reaction Mo(N(CH3)2)* → Mo* + N(CH3)2* on Mo(110) precovered with 10.7 O per nm², supercell area of 1.12 nm²
functional: harmonic transition-state theory on rev-vdW-DF2
remark: this method missed its lab check on clean surfaces' barriers; the layer rearranges into a higher form than its reference, and a lower one may exist; the layer has a lower arrangement that the search missed; the barrier may be too high, as the path starts above the reactants' lowest state
200 °C forward rate constant, log10(k/s⁻¹): -3.0
300 °C forward rate constant, log10(k/s⁻¹): -0.2
400 °C forward rate constant, log10(k/s⁻¹): 1.8

α-cristobalite SiO2(101) with 4.9 single silanols per nm², O atom (in a molecule with no bond to the surface; bonded to C and Hf; accepting an H bond from O) of intact adsorbed Hf(MeCp)2Me(OMe), coverage 0.61 per nm²
functional: HSE06 ΔSCF on r2SCAN+rVV10 geometries
remark: its lab check passed, but had no case like this
BE(O 1s) relative to E_vac of the surface prior to adsorption (single-line experimental calibration): 536.75 eV
O 1s core-level shift with respect to the substrate line: -1.21 eV

zircon-type HfSiO4, migration of the hydrogen interstitial, path: the lowest for long-range travel, charge -1
functional: DFT-PBEsol
remark: not checked against measurements
lowest principal component of the activation elastic dipole tensor, transition state minus the orientation average of the ground state (positive if the crystal expands): -6.5 eV
intermediate principal component of the activation elastic dipole, saddle point minus orientation-averaged ground state (positive if it expands the crystal): -2.0 eV
maximum eigenvalue of the elastic dipole difference P_saddle − ⟨Pgs⟩, with ⟨ ⟩ the average over orientations (positive = expansive): 3.2 eV

Co/Si-terminated CoSi(100) with adsorbed HF
functional: rev-vdW-DF2
remark: this method missed its lab check on binding energies
G_ads (harmonic), 10 Pa, 200 °C: 0.69 eV
G_ads (harmonic), 10 Pa, 300 °C: 0.88 eV
G_ads (harmonic), 10 Pa, 400 °C: 1.07 eV

gaseous GeMe2(OMe)2
functional: PBE0-D3(BJ)
μ: 0.88 D
HOMO level: -7.59 eV
calculated ΔE_HOMO-LUMO: 7.32 eV
E_ZPVE: 413.0 kJ/mol
S°_298: 448 J/(mol K)
harmonic wavenumber of the most intense infrared absorption: 1115 cm-1

gaseous ReO2Br, name: bromodioxorhenium
functional: binary-encounter-Bethe (BEB) theory on Hartree-Fock orbitals with an ωB97M-V threshold
remark: not checked against measurements; Hartree-Fock's electronic state may differ from DFT's
⟨σ_ion v⟩ for Maxwellian electrons at kT_e = 2 eV: 1.6e-16 m³/s
⟨σ_ion v⟩ for Maxwellian electrons at kT_e = 3 eV: 1.5e-15 m³/s
⟨σ_ion v⟩ for Maxwellian electrons at kT_e = 5 eV: 1.1e-14 m³/s
⟨σ_ion v⟩ for Maxwellian electrons at kT_e = 10 eV: 6.2e-14 m³/s

t-Hf0.5Zr0.5O2 (001) slab in vacuum (P42/nmc, 5 cation layers), indices in the a, b, c = 3.6, 3.6, 5.2 Å setting, Hf/Zr alternating plane by plane, adsorbate-free
functional: one-shot HSE06 on r2SCAN+rVV10 orbitals and geometries
remark: this method missed its lab check; the k-mesh can miss a band edge
E_vac − E_VBM(bulk) averaged over both surfaces: 8.91 eV

W (space group Im-3m), free-standing [110] nanowire (d = 0.6 nm), periodic cell containing 8 atoms
functional: RPBE on rescaled r2SCAN geometries
max. site magnetic moment: 0.14 μB
minimum local magnetic moment (negative if antiparallel to the largest): 0.01 μB
summed site magnetic moments Σm_i per 8-atom cell: 0.60 μB

the reaction Al(CH3CH(CH2)CH3)3(g) + Rh(CH2CHCH2)(CO)2(g) → RhAl(s) + 3 CH3C(CH2)CH3(g) + 1/2 CH3CHCH2(g) + 1/2 CH2CCH2(g) + 2 CO(g) + 3/2 H2(g)
functional: CCSD(T) with measured sublimation enthalpies and rev-vdW-DF2's formation energy of the solid
ΔH_rxn(298 K): 0.59 eV

OSG network (SiCOH) of composition Si27C18O45H54 with 1.5 silicon atoms per CH3 group, one triplet O2 molecule, most stable site in a single supercell, center 3.13 Å from the nearest unperturbed host atom, shortest guest–host distance d(O–H) = 2.70 Å, static
functional: r2SCAN+rVV10
remark: the glass is a bond-switching model; the search can miss sites where the gas takes an electron or reacts
q_Bader(molecule): -0.01 e
fraction of the free-molecule spin retained on the molecule: 0.99
intramolecular bond length: 1.224 angstrom
largest shift in position of a host atom: 0.19 angstrom
strain energy stored in the glass: 0.00 eV

gaseous BMe2(CH2tBu), name: dimethyl(neopentyl)borane
functional: binary-encounter-Bethe (BEB) theory on Hartree-Fock orbitals with an ωB97M-V threshold
remark: not checked against measurements
⟨σ_ion v⟩ for Maxwellian electrons at kT_e = 2 eV: 2.8e-16 m³/s
⟨σ_ion v⟩ for Maxwellian electrons at kT_e = 3 eV: 2.9e-15 m³/s
⟨σ_ion v⟩ for Maxwellian electrons at kT_e = 5 eV: 2.2e-14 m³/s
⟨σ_ion v⟩ for Maxwellian electrons at kT_e = 10 eV: 1.3e-13 m³/s

Ru (space group P63/mmc), vacancy-mediated jump of one Cr solute atom into an adjacent vacant Ru site, jump distance 2.7 Å, fractional displacement (1, 1, 0)
functional: RPBE + a wind-force scattering model
remark: the same calculation in r2SCAN missed its lab check; the functionals differ widely; its sign is often wrong in transition metals
wind effective charge–resistivity product K for current along the hop direction (negative if the atom is pushed with the electrons): 82 μΩ cm